Computed values

AgCu4PdSn2 (R3m) by PBE => near-Fermi-level density of states (DOS, window half-width ≈ 0.2 eV) 0.278 states/eV per atom
Mo-Mn-Pt compound Mo$_{3}$Mn$_{3}$Pt$_{2}$ (P$\bar{6}$m2, no. 187), under uniaxial strain of +2.4% in the [1$\bar{1}$00] direction by LAK => near-Fermi-level density of states (DOS, window half-width ≈ 0.2 eV) 0.831 states/eV per atom
manganese rhodium nitride Mn$_{3}$RhN (Pm$\bar{3}$m, no. 221), at 12 GPa by PBE+rVV10L => near-Fermi-level density of states (DOS, window half-width ≈ 0.2 eV) 1.288 states/eV per atom
zirconium tantalum cobalt silicide ZrTaCoSi$_{2}$ (I$\bar{4}$m2, no. 119), (001)-plane biaxial strain: -3% by WC => near-Fermi-level density of states (DOS, window half-width ≈ 0.2 eV) 0.778 states/eV per atom, electron spin polarization in an energy window around E$_{F}$ 7.92 %, largest local magnetic moment (spin contribution) 1.098 Bohr magnetons
lanthanum iron aluminum oxide La$_{2}$FeAlO$_{6}$ (P4/mmm, no. 123) by WC => near-Fermi-level density of states (DOS, window half-width ≈ 0.2 eV) 0.334 states/eV per atom, electron spin polarization in an energy window around E$_{F}$ -38.49 %, largest local magnetic moment (spin contribution) 3.299 Bohr magnetons
CdPb$_{2}$SeTe$_{2}$ (I4mm, no. 107) by r2SCAN+rVV10 (remark: doubtful) => near-Fermi-level density of states (DOS, window half-width ≈ 0.2 eV) 0.037 states/eV per atom
lithium niobium osmium oxide Li$_{2}$NbOsO$_{6}$ (R3, no. 146), (0001) biaxial strain, ε$_{∥}$ = -2.4%, ε$_{⊥}$ = 0 by PBE (remark: doubtful) => near-Fermi-level density of states (DOS, window half-width ≈ 0.2 eV) 0.357 states/eV per atom
antifluorite Mg2Sn (Fm-3m), +4.5% shear strain between [001] and [110] by r2SCAN => near-Fermi-level density of states (DOS, window half-width ≈ 0.2 eV) 0.035 states/eV per atom, energy relative to the unstrained structure 6.511 meV atom⁻¹, shear stress 1.758 GPa
zirconium tantalum niobium nitride Zr$_{2}$TaNb$_{2}$N$_{5}$ (R3m, no. 160), (0001)-plane biaxial strain: -2.25% by r2SCAN => near-Fermi-level density of states (DOS, window half-width ≈ 0.2 eV) 0.402 states/eV per atom
MnHgSSe (P3m1) by PBE (remark: doubtful) => near-Fermi-level density of states (DOS, window half-width ≈ 0.2 eV) 0.065 states/eV per atom, electron spin polarization in an energy window around E$_{F}$ 23.88 %
molybdenum chromium nitride Mo$_{3}$CrN$_{4}$ (P$\bar{6}$m2, no. 187), (0001)-plane biaxial strain: -1.6% by PBE => near-Fermi-level density of states (DOS, window half-width ≈ 0.2 eV) 0.527 states/eV per atom, energy relative to the unstrained structure 11.24 meV atom⁻¹, average of the two in-plane principal stresses (tension taken as positive) -11.94 GPa
lead germanide PbGe$_{3}$ (P3m1, no. 156) by LDA => near-Fermi-level density of states (DOS, window half-width ≈ 0.2 eV) 0.178 states/eV per atom, ⟨v$_{F}$⟩ 4.662 10⁵ m/s
Fe-Co-Ni compound FeCoNi$_{2}$ (Cm, no. 8), (001)-plane biaxial strain: +3% by LDA (remark: doubtful) => near-Fermi-level density of states (DOS, window half-width ≈ 0.2 eV) 1.101 states/eV per atom
B1 hafnium monocarbide by rSCAN => near-Fermi-level density of states (DOS, window half-width ≈ 0.2 eV) 0.120 states/eV per atom
NbScSe$_{2}$Te$_{2}$ (P$\bar{6}$m2, no. 187) by LDA+SOC => near-Fermi-level density of states (DOS, window half-width ≈ 0.2 eV) 1.010 states/eV per atom
TaVCSi (R3m, no. 160) by LDA => near-Fermi-level density of states (DOS, window half-width ≈ 0.2 eV) 0.910 states/eV per atom, ⟨v$_{F}$⟩ 3.448 10⁵ m/s
NaCl-type indium(II) telluride by r2SCAN => near-Fermi-level density of states (DOS, window half-width ≈ 0.2 eV) 0.470 states/eV per atom
lithium iodide Li$_{2}$I$_{3}$ (R$\bar{3}$c, no. 167) by LDA => near-Fermi-level density of states (DOS, window half-width ≈ 0.2 eV) 0.975 states/eV per atom
lithium iron telluride Li$_{2}$FeTe$_{2}$ (P$\bar{4}$m2, no. 115), (001) biaxial strain, ε$_{∥}$ = +1%, ε$_{⊥}$ = 0 by PBEsol (remark: not the ground state) => near-Fermi-level density of states (DOS, window half-width ≈ 0.2 eV) 0.885 states/eV per atom, electron spin polarization in an energy window around E$_{F}$ -88.63 %, largest local magnetic moment (spin contribution) 3.246 Bohr magnetons, energy relative to the unstrained structure 0.746 meV atom⁻¹, average of the two in-plane principal stresses (tension taken as positive) 0.580 GPa
hafnium molybdenum carbide Hf$_{2}$Mo$_{2}$C$_{3}$ (R3m, no. 160), (11$\bar{2}$0) biaxial strain, ε$_{∥}$ = +3%, ε$_{⊥}$ = 0 by PBE => near-Fermi-level density of states (DOS, window half-width ≈ 0.2 eV) 0.614 states/eV per atom, energy relative to the unstrained structure 33.52 meV atom⁻¹, average of the two in-plane principal stresses (tension taken as positive) 12.90 GPa
Li-Ag-Sn compound Li$_{2}$AgSn (F$\bar{4}$3m, no. 216) by PBEsol => near-Fermi-level density of states (DOS, window half-width ≈ 0.2 eV) 0.260 states/eV per atom, ⟨v$_{F}$⟩ 10.21 10⁵ m/s, ħω_p (directional average) 6.579 eV, (ρλ)_avg over directions 11.96 10⁻¹⁶ Ω m²
LaNi2Ge2 (I4/mmm) by LDA (VWN) => near-Fermi-level density of states (DOS, window half-width ≈ 0.2 eV) 0.839 states/eV per atom
Zr$_{5}$C$_{3}$Si$_{2}$ (C2/m, no. 12), at 3 GPa by r2SCAN => near-Fermi-level density of states (DOS, window half-width ≈ 0.2 eV) 0.303 states/eV per atom
Ni2GeSi (Pmn21) by revPBE => near-Fermi-level density of states (DOS, window half-width ≈ 0.2 eV) 0.258 states/eV per atom